Calculated properties

strontium lanthanum silicide SrLaSi$_{4}$ (I$\bar{4}$m2), point defect Ta$_{Sr}$, sublattice concentration 1/9
functional: r²SCAN
lattice parameter along the a axis: 4.419 Å
cell length c: 13.57 Å
average nearest-neighbor distance at the 12-coordinate dopant site: 3.112 Å
per-atom volume change ΔV/V$_{0}$: -1.356 %

BaGaGeH (P3m1), (11-20) surface, 4.3 Å film
functional: GGA-PBEsol
electron affinity (EA): 3.11 eV

magnesium manganese silicide MgMnSi (P4/nmm), (100) slab, 7.6 Å thick film
functional: MACE-MPA-0 (machine-learned potential)
surface energy: 1.27 J/m^2

Mo$_{3}$W$_{2}$S$_{9}$Se, point defect N$_{S}$ (site 8 of 9) in a sheet, 5.56% N-doped
functional: HSE
computed largest spacing between adjacent energy levels near the Fermi level: 1.122 eV
computed occupied-unoccupied gap: 0.000 eV

barium lanthanum palladium phosphide BaLaPd$_{2}$P$_{2}$ (P$\bar{3}$m1)
functional: HSE
electronic DOS in a window of about ±0.2 eV centered on the Fermi energy: 0.216 states/eV per atom

barium aluminum bismuth oxide Ba$_{2}$AlBiO$_{6}$ (Fm$\bar{3}$m)
functional: GGA-PBEsol
computed largest spacing between adjacent energy levels near the Fermi level: 2.514 eV
computed occupied-unoccupied gap: 0.000 eV

Pb$_{7}$S$_{4}$Se$_{3}$ (P1), point defect Te$_{Se}$ (site 2 of 3), sublattice concentration 1/6
functional: HSE
computed largest spacing between adjacent energy levels near the Fermi level: 0.576 eV
computed occupied-unoccupied gap: 0.576 eV

Ti$_{3}$Se$_{4}$STe (Cm)
functional: BEEF-vdW
volume per atom: 24.4 Å3/atom

ruthenium boride RuB (Immm), (100) slab, 7.2 Å thick film
functional: HSE
electronic DOS in a window of about ±0.2 eV centered on the Fermi energy: 0.375 states/eV per atom

LiNiH3 (R-3m)
functional: r²SCAN
electronic DOS in a window of about ±0.4 eV centered on the Fermi energy: 0.139 states/eV per atom

barium niobium tin oxide Ba$_{2}$NbSnO$_{6}$ (Fm$\bar{3}$m)
functional: r²SCAN
volume per atom: 14.9 Å3/atom

CoPt$_{2}$Ni$_{4}$ intermetallic, (100)-cut slab, thickness t ≈ 8 Å (ordered-cell indices), Fe substitution at the outermost Pt sites
functional: r²SCAN
electronic DOS in a window of about ±0.2 eV centered on the Fermi energy: 0.920 states/eV per atom
spin polarization ratio near the Fermi energy: -65.30 %
highest spin moment of any atom: 3.210 μB

CrPd$_{8}$ intermetallic (I4/mmm)
functional: GGA-PBEsol
remark: not the ground state
K$_{0}$: 198 GPa

InSb (P3m1), Te substituting for Sb, 1 in 18
functional: HSE
computed largest spacing between adjacent energy levels near the Fermi level: 0.219 eV
computed occupied-unoccupied gap: 0.000 eV
experimental value: undoped InSb (ZnS type, F-43m): band gap = 0.17 eV (298 K)

ferroelectric RbH2PO4 (Fdd2), F substituting for O (next to 1 H and 1 P), 1 in 16
functional: mTASK
remark: doubtful
total spin moment per cell: 1 μB

Cd$_{5}$S$_{3}$Se$_{2}$(100) surface (Immm), 3.9 Å thick film
functional: GGA-PBEsol
surface energy: 0.41 J/m^2